First-principles data

At the r2SCAN shifted to the HSE06 gap level, AgMgAsO₄ (I4̄) shows an ordinary refractive index at 589 nm of 1.70 and an index of refraction along c at a wavelength of 589 nm of 1.69.
At the r2SCAN+rVV10 shifted to the HSE06 gap level, Sr₃GeBr₂ (Immm) shows a na(589 nm) of 2.19, a nb(589 nm) of 2.96 and an index of refraction along c at a wavelength of 589 nm of 3.16.
According to r2SCAN+rVV10 shifted to the HSE06 gap, C32H28Br2N8O2 (P-1) has an index of refraction at 589 nm along a principal axis tilted 39° from b of 1.63, a n (λ = 589 nm, E at 15° to a) of 1.87 and a refractive index at 589 nm at 44° to the c axis of 2.02.
At the r2SCAN+rVV10 shifted to the HSE06 gap level, Cs₂GaBSe₄ (C2) shows an index of refraction for 589 nm light polarized perpendicular to the bc-plane of 2.10, a nb(589 nm) of 2.13 and an index of refraction along c at a wavelength of 589 nm of 2.33.
At the r2SCAN shifted to the HSE06 gap level, Tl₄Sb₂O₅ (Cm) shows a n (λ = 589 nm, E at 29° to a) of 2.39, a nb(589 nm) of 2.48 and a refractive index at 589 nm at 35° to the c axis of 2.48.
At the r2SCAN shifted to the HSE06 gap level, LiCaMnH₈ (I4̄) shows an ordinary refractive index at 589 nm of 1.94 and an index of refraction along c at a wavelength of 589 nm of 1.96.
At the r2SCAN+rVV10 shifted to the HSE06 gap level, HgAu₂Te₂ (C2/m) shows a n (λ = 589 nm, E at 8° to a) of 4.80, a nb(589 nm) of 4.35 and a n (λ = 589 nm, E nearly ⊥ ab) of 4.37.
According to r2SCAN+rVV10 shifted to the HSE06 gap, C₅H₇CdCl₂NO₂ (P2₁2₁2₁) has a na(589 nm) of 1.60, a nb(589 nm) of 1.81 and an index of refraction along c at a wavelength of 589 nm of 1.90.
According to r2SCAN shifted to the HSE06 gap, CaSbO₂Cl (Cmcm) has a na(589 nm) of 2.10, a nb(589 nm) of 2.00 and an index of refraction along c at a wavelength of 589 nm of 2.11.
According to r2SCAN+U shifted to the HSE06 gap, HgNiO₂ (R3̄m) has an ordinary refractive index at 589 nm of 2.52 and an index of refraction along c at a wavelength of 589 nm of 3.02.
According to r2SCAN+rVV10 shifted to the HSE06 gap, C₁₁H₉N₃ (P1̄) has an index of refraction at 589 nm along a principal axis tilted 35° from b of 1.53, a n (λ = 589 nm, E at 9° to a) of 1.93 and a refractive index at 589 nm at 29° to the c axis of 2.31.
At the r2SCAN+rVV10 shifted to the HSE06 gap level, C₁₀H₁₀Cl₂N₂O₄ (P2₁/c) shows a n (λ = 589 nm, E at 15° to a) of 1.74, a nb(589 nm) of 1.82 and a refractive index at 589 nm at 38° to the c axis of 1.96.